DFT results

According to HSE06 on r2SCAN geometries, an O atom (bonded to 3 In; 3.79 Å from the defect) at an O vacancy (charge 0; the missing O was bonded to 3 In and 1 Ga; nearest metals Ga at 1.6 Å, In at 2.0 Å, In at 2.6 Å, In at 2.6 Å and In at 3.6 Å) in amorphous indium gallium zinc oxide with an atomic ratio of In:Ga:Zn = 3:2:1 (remark: such values missed their lab check; a learned potential made the glass) has an oxygen-17 quadrupolar coupling C_Q of 5.66 MHz.
According to LAK on r2SCAN geometries, an O atom (bonded to 4 In; 3.80 Å from the defect) at an O vacancy holding one H (charge -1; as H on metal; the missing O was bonded to 4 In; nearest metals In at 1.7 Å, In at 2.3 Å, In at 2.4 Å, In at 2.7 Å and In at 3.2 Å) in a-In-Ga-O (cation ratio In:Ga = 3:1) (remark: such values missed their lab check; a learned potential made the glass; it may ionize in a larger cell; metals trap two of the electrons, and in HSE06 such forms are almost never as stable as charge +1; the sign means little, as η is near 1) has an oxygen-17 quadrupolar coupling C_Q of -2.41 MHz.
At the HSE06 on r2SCAN geometries level, an O atom (bonded to 1 In and 3 Zn at 1.98 to 2.14 Å) in amorphous indium gallium zinc oxide with an atomic ratio of In:Ga:Zn = 2:1:3 (quenched structure 6, no defects) (remark: such values missed their lab check; a learned potential made the glass) shows an oxygen-17 quadrupolar coupling C_Q of 2.36 MHz.
At the r²SCAN level, an O atom (bonded to 1 In and 2 Ga; 3.49 Å from the defect) at interstitial H (charge +1; as a hydroxyl; nearest metals Ga at 2.3 Å, Ga at 2.4 Å, Ga at 2.7 Å, Ga at 2.8 Å and In at 2.9 Å) in a-In-Ga-O (cation ratio In:Ga = 1:1) (remark: such values missed their lab check; a learned potential made the glass) shows an oxygen-17 quadrupolar coupling C_Q of 6.05 MHz and an electric field gradient asymmetry parameter of 0.37.
According to r²SCAN, an O atom (bonded to 3 In and 1 Ga; to 2 In and 1 Ga without the defect; 3.39 Å from the defect) at interstitial H (charge -1; as a hydroxyl; nearest metals Ga at 2.4 Å, In at 2.5 Å, In at 2.7 Å, In at 2.9 Å and In at 3.0 Å) in amorphous In-Ga oxide (In:Ga = 2:1) (remark: such values missed their lab check; a learned potential made the glass; the structure isn't a minimum in HSE06; it may ionize in a larger cell; metals trap two of the electrons, and in HSE06 such forms are almost never as stable as charge +1) has an oxygen-17 quadrupolar coupling C_Q of -4.34 MHz and an electric field gradient asymmetry parameter of 0.64.
At the LAK on r2SCAN geometries level, an O atom (bonded to 3 Ga; 3.32 Å from the defect) at an O vacancy (charge 0; the missing O was bonded to 3 Ga; nearest metals Ga at 1.5 Å, Ga at 1.7 Å, Ga at 2.4 Å, Ga at 3.1 Å and Ga at 3.4 Å) in amorphous Ga-Zn oxide (Ga:Zn = 5:1) (remark: such values missed their lab check; a learned potential made the glass) shows an oxygen-17 quadrupolar coupling C_Q of 6.35 MHz.
At the r²SCAN level, an O atom (bonded to 2 Ga and 1 Zn; 3.91 Å from the defect) at an O vacancy holding two H (charge +2; as one H on metal and a hydroxyl; the missing O was bonded to 2 Ga and 1 Zn; nearest metals Ga at 1.7 Å, Ga at 1.9 Å, Zn at 2.3 Å, Zn at 2.7 Å and Ga at 3.4 Å) in a-Ga-Zn-O (cation ratio Ga:Zn = 1:1) (remark: such values missed their lab check; a learned potential made the glass) shows an oxygen-17 quadrupolar coupling C_Q of 4.93 MHz and an electric field gradient asymmetry parameter of 0.29.
At the LAK on r2SCAN geometries level, an O atom (bonded to 3 Ga; 2.82 Å from the defect) at an O vacancy with one H 3.4 Å away (charge +1; as H on metal; the missing O was bonded to 2 Ga and 1 Zn; the metals nearest to the vacant site are Ga at 1.7 Å, Ga at 2.0 Å, Zn at 2.1 Å, Ga at 3.3 Å and Zn at 3.4 Å) in a-Ga-Zn-O (cation ratio Ga:Zn = 2:1) (remark: such values missed their lab check; a learned potential made the glass) shows an oxygen-17 quadrupolar coupling C_Q of 5.00 MHz.
According to r²SCAN, an O atom (bonded to 3 In; 2.72 Å from the defect) at an O vacancy (charge 0; the missing O was bonded to 3 In and 1 Zn; nearest metals In at 2.1 Å, Zn at 2.1 Å, In at 2.1 Å, In at 2.4 Å and In at 3.8 Å) in a-In-Zn-O (cation ratio In:Zn = 5:1) (remark: such values missed their lab check; a learned potential made the glass; it may ionize in a larger cell; the sign means little, as η is near 1) has an oxygen-17 quadrupolar coupling C_Q of 1.51 MHz and an electric field gradient asymmetry parameter of 1.
At the r²SCAN level, an O atom (bonded to 3 Ga; 2.83 Å from the defect) at an O vacancy holding one H (charge -1; as H on metal; the missing O was bonded to 3 Ga; nearest metals Ga at 2.0 Å, Ga at 2.0 Å, Ga at 2.6 Å, Ga at 2.7 Å and Ga at 3.0 Å) in amorphous Ga2O3 (remark: such values missed their lab check; a learned potential made the glass; metals trap two of the electrons) shows an oxygen-17 quadrupolar coupling C_Q of 5.04 MHz and an electric field gradient asymmetry parameter of 0.21.
According to HSE06 on r2SCAN geometries, an O atom (bonded to 5 Zn; 3.33 Å from the defect) at interstitial H (charge +1; as a hydroxyl; nearest metals Zn at 2.4 Å, Zn at 2.5 Å, Zn at 2.5 Å, Zn at 2.6 Å and Zn at 2.6 Å) in a-Ga-Zn-O (cation ratio Ga:Zn = 1:5) (remark: such values missed their lab check; a learned potential made the glass) has an oxygen-17 quadrupolar coupling C_Q of 3.69 MHz.
At the HSE06 on r2SCAN geometries level, an O atom (bonded to 4 Zn; 3.19 Å from the defect) at an O vacancy holding one H (charge +1; as H on metal; the missing O was bonded to 1 Ga and 3 Zn; nearest metals Zn at 1.7 Å, Zn at 2.1 Å, Ga at 2.7 Å, Zn at 2.7 Å and Ga at 3.5 Å) in amorphous indium gallium zinc oxide with an atomic ratio of In:Ga:Zn = 1:3:6 (remark: such values missed their lab check; a learned potential made the glass) shows an oxygen-17 quadrupolar coupling C_Q of 1.65 MHz.